PET-OMat-S (machine-learned potential) run on La2Ni2Ga in P4/mbm, (100) surface, 7.2 Å film finished: surface energy = 0.94 J/m2
HSE run on Ru in R-3m, (0001) surface, 10.7 Å film (remark: doubtful: it includes the strain energy of another functional's geometry) finished: surface energy = 2.82 J/m2
PET-OMat-S (machine-learned potential) run on Ga3 In1 P3 Sb1 in P3m1, #156, (11-20)-oriented surface, 10.1 Å thick film finished: surface energy = 0.42 J/m2
GGA-PBEsol run on Ag3 Cu7 in Pmmm, #47, (110)-oriented surface, 4.0 Å thick film (remark: doubtful: the cells may differ in a second way, such as a distortion that only some of them made, so their differences needn't come from the stated change) finished: surface energy = 1.43 J/m2
GGA-PBEsol run on Cr5 V4 in I4/mmm, #139, (110)-oriented surface, 18.3 Å thick film finished: surface energy = 3.15 J/m2
GGA-PBEsol run on MgHfIr2 in Fm-3m, (110) surface, 8.9 Å film finished: surface energy = 2.24 J/m2
GGA-PBEsol run on Co1 Mo2 Ni1 in I4/mmm, #139, (100)-oriented surface, 7.4 Å thick film finished: surface energy = 3.00 J/m2
GGA-PBEsol run on Cr1 La2 O6 in C2/c, #15, (001)-oriented surface, 4.0 Å thick film finished: surface energy = 0.70 J/m2
r²SCAN run on Pd3 Ti2 in Cmcm, #63, (110)-oriented surface, 17.8 Å thick film finished: surface energy = 1.84 J/m2
WC run on Ca1 La2 Pd2 in P4/mbm, #127, (101)-oriented surface, 12.7 Å thick film (remark: doubtful: it includes the strain energy of another functional's geometry) finished: surface energy = 1.18 J/m2
GGA-PBEsol run on La3Cr2N6 in I4/mmm, (101) surface, 11.2 Å film finished: surface energy = 1.21 J/m2
PET-OMat-S (machine-learned potential) run on Al1 In1 P1 Sb1 in R3m, #160, (11-20)-oriented surface, 6.3 Å thick film finished: surface energy = 0.35 J/m2
r²SCAN run on CaCu2As2 in P4/nmm, (100) surface, 8.2 Å film finished: surface energy = 0.82 J/m2
r²SCAN run on Cs1 I5 Rb4 in R-3m, #166, (11-20)-oriented surface, 10.4 Å thick film finished: surface energy = 0.18 J/m2
SevenNet-0 (machine-learned potential) run on Pd1 Pt2 in I4/mmm, #139, (110)-oriented surface, 3.9 Å thick film finished: surface energy = 1.60 J/m2
AM05 run on Au1 Cu1 Pt4 in P4/mmm, #123, (110)-oriented surface, 9.8 Å thick film (remark: doubtful: it includes the strain energy of another functional's geometry) finished: surface energy = 2.17 J/m2
rev-vdW-DF2 run on vanadium metal in Im-3m, #229, (0001)-oriented surface, 10.6 Å thick film (remark: doubtful: it includes the strain energy of another functional's geometry) finished: surface energy = 2.92 J/m2; vs observed: V (bcc, Im-3m): mean surface energy 2.5 J/m²
HISS run on gamma-tellurium(IV) oxide in P2_12_12_1, #19, (100)-oriented surface, 6.4 Å thick film (remark: doubtful: it includes the strain energy of another functional's geometry) finished: surface energy = 0.53 J/m2
LDA run on Fe1 Ta1 Zr2 in P4mm, #99, (110)-oriented surface, 4.4 Å thick film (remark: doubtful: it includes the strain energy of another functional's geometry) finished: surface energy = 2.14 J/m2
MACE-MPA-0 (machine-learned potential) run on K1 Lu1 O2 in R-3m, #166, (11-20)-oriented surface, 10.1 Å thick film finished: surface energy = 1.01 J/m2
HSE run on Ag1 Al5 in P-3m1, #164, (10-10)-oriented surface, 12.4 Å thick film (remark: doubtful: it includes the strain energy of another functional's geometry) finished: surface energy = 0.95 J/m2
GGA-PBEsol run on HfRhGe in P-62m, (10-10) surface, 17.0 Å film finished: surface energy = 2.49 J/m2
r²SCAN run on Cu2Al in P-3m1, (10-10) surface, 10.7 Å film finished: surface energy = 1.75 J/m2
r2SCAN+SOC run on Hf1 N2 O1 Zr1 in I4mm, #107, (100)-oriented surface, 6.0 Å thick film (remark: doubtful: it includes the strain energy of another functional's geometry) finished: surface energy = 1.23 J/m2